DFT results

ordered PbGe₀.₂₅Sn₀.₇₅ (P-43m, no. 215) | rev-vdW-DF2 | mean atomic volume 39.0 Å³ per atom
Zr₂AgAuZn₂ (P-6m2, no. 187), P = 5 GPa | HISS | mean atomic volume 17.1 Å³ per atom
LiCd₂InS₄ (I-42m, no. 121) | hybrid DFT (HSE06) | mean atomic volume 24.2 Å³ per atom
PdNiGe (P4/nmm) | HSE12s | mean atomic volume 13.3 Å³ per atom
Ba2SrCaSe4 (Cmmm) | DFT-LDA | mean atomic volume 30.6 Å³ per atom
Sn₃Pb₅ (P-43m, no. 215) | DFT-LDA | mean atomic volume 35.6 Å³ per atom
HfAuZn₂ (Fm-3m, no. 225) | hybrid DFT (HSE06) | mean atomic volume 16.5 Å³ per atom
Pb₂SO (Pmc2₁, no. 26) | r2SCAN+rVV10 | mean atomic volume 24.0 Å³ per atom
Ni₂PdSn (P6₃/mmc, no. 194) | DFT (r2SCAN) | mean atomic volume 14.4 Å³ per atom
Mg₃Cu₂Pb (P4/mmm, no. 123) | DFT-LDA | mean atomic volume 17.9 Å³ per atom
Cs₂PtH₆ (Fm-3m, no. 225) | SCAN | mean atomic volume 19.7 Å³ per atom
Sn2Si3 (Cm) | DFT (PBEsol) | mean atomic volume 25.0 Å³ per atom